Simulation summary

According to r²SCAN, Zr3Co3In3H2 [P-62m] has a theoretical bandgap energy of 0.00 eV.
At the DD-r²SCANH level, magnesium tetraphosphide [P4_12_12] shows a theoretical bandgap energy of 2.22 eV.
According to HSE, Li5MnN4 [P-4m2] has a theoretical bandgap energy of 1.88 eV.
According to r²SCAN+rVV10, TlScSb2O8 [Imm2] has a theoretical bandgap energy of 1.28 eV.
At the evGW0 level, TlPF6 [Pa-3] shows a theoretical bandgap energy of 10.78 eV.
At the HSE level, calcite-type lutetium borate shows a theoretical bandgap energy of 7.07 eV.
At the GGA-PBE level, Li2CaSn [Fm-3m] shows a theoretical bandgap energy of 0.00 eV.
At the HSE level, Cu3MgScS4 [P-43m] shows a theoretical bandgap energy of 2.87 eV.
At the r²SCAN+U level, Ca2NiTcO6 [P2_1/c] shows a theoretical bandgap energy of 0.00 eV.
At the GW (G₀W₀@r²SCAN) level, BaThS6 [Pm-3] (start: r²SCAN) shows a theoretical bandgap energy of 2.15 eV.
According to r²SCAN+U, FeNbV2O8 [Cmmm] has a theoretical bandgap energy of 0.75 eV.
At the r²SCAN+rVV10 level, NaMgAs [R-3m] shows a theoretical bandgap energy of 1.65 eV.
According to HSE, magnesium alanate [C2] has a theoretical bandgap energy of 4.39 eV.
According to HSE, CsLiCdSe2 [I-4m2] has a theoretical bandgap energy of 2.62 eV.
According to HSE, cesium tetrathiotungstate [Cmc2_1] has a theoretical bandgap energy of 2.99 eV.
According to HSEsol, CsLuSiS4 [C2/m] has a theoretical bandgap energy of 3.43 eV.
At the HSE level, MoHg2P2S2 [P-3m1] shows a theoretical bandgap energy of 0.00 eV.
According to r²SCAN, potassium dithioferrate [C2] has a theoretical bandgap energy of 1.21 eV. Experiment gives KFeS2 (C2/c) a band gap of 0.35 eV.
According to HSE, CaBeB2C [Pnma] has a theoretical bandgap energy of 0.17 eV.
According to HSEsol, Cs3Ag2SnAs3 [P-62m] has a theoretical bandgap energy of 0.37 eV.
According to HSE06 with spin-orbit coupling, Cs2HgSn [Cmcm] has a theoretical bandgap energy of 0.67 eV.
According to GGA-PBE, LaMn2B2 [I4/mmm] has a theoretical bandgap energy of 0.00 eV.
At the r²SCAN level, V2Re3B3 [I4cm] shows a theoretical bandgap energy of 0.00 eV.
According to r²SCAN+D4, selenium dibromide [R-3] has a theoretical bandgap energy of 1.64 eV.